PBEsol run on ordered Zr₀.₂Ti₀.₄Hf₀.₄N (R3m), constrained to the ZrTi₂Nb₂N₅ lattice finished: average DOS within approximately ±0.2 eV of the Fermi level = 0.331 states/eV per atom
LDA run on ZrWTe₈ (P422), uniaxially strained by +2.4% along [110], zero transverse strain finished: average DOS within approximately ±0.2 eV of the Fermi level = 0.290 states/eV per atom
PBEsol run on FeCoNi (Imm2), uniaxially strained by +2% along [100], zero transverse strain finished: average DOS within approximately ±0.2 eV of the Fermi level = 1.166 states/eV per atom, mean Fermi speed = 2.391 10⁵ m/s, near-EF spin polarization = -71.74 %, maximum local spin moment = 2.531 μ_B, E_strain = 4.442 meV/atom, stress along the uniaxial loading direction (positive for tension) = 6.821 GPa
r²SCAN run on ZrN (zirconium mononitride) (F4̄3m), constrained to the NbN lattice finished: average DOS within approximately ±0.2 eV of the Fermi level = 0.295 states/eV per atom, mean Fermi speed = 7.480 10⁵ m/s
PW91 run on Pt2CuIn (P4/mmm), +2% uniaxial strain along [100] finished: average DOS within approximately ±0.2 eV of the Fermi level = 0.269 states/eV per atom
PBE run on CuAuO₂ (R3̄m) finished: average DOS within approximately ±0.2 eV of the Fermi level = 0.498 states/eV per atom, mean Fermi speed = 3.219 10⁵ m/s
LDA run on Au₂Ga₅ (I4/mmm), at 8 GPa finished: average DOS within approximately ±0.2 eV of the Fermi level = 0.345 states/eV per atom
PBE run on Sr₂RuSnO₆ (I4/m), -0.8% uniaxial deformation along [001] finished: average DOS within approximately ±0.2 eV of the Fermi level = 0.388 states/eV per atom, near-EF spin polarization = -99.71 %, maximum local spin moment = 1.413 μ_B, E_strain = 0.429 meV/atom, stress along the uniaxial loading direction (positive for tension) = -1.758 GPa
PBEsol run on CdCuO₂ (P4̄m2) finished: average DOS within approximately ±0.2 eV of the Fermi level = 0.246 states/eV per atom, mean Fermi speed = 4.798 10⁵ m/s
WC run on ordered Ti₀.₅Hf₀.₅Si₂ (F222) finished: average DOS within approximately ±0.2 eV of the Fermi level = 0.339 states/eV per atom
LDA run on MnNi₃N (P4/mmm) finished: average DOS within approximately ±0.2 eV of the Fermi level = 0.989 states/eV per atom, near-EF spin polarization = -17.06 %, maximum local spin moment = 2.927 μ_B
PBE run on PbSi₃C₂Ge₂ (P3m1) finished: average DOS within approximately ±0.2 eV of the Fermi level = 0.190 states/eV per atom